Crystal  Symmetry  Functional  V/N [Å3/atom]
rhombohedral Li2TaNbO6  R3  r2SCAN  10.5
tetragonal MoCo4Al5  P4/mmm  HISS  11.7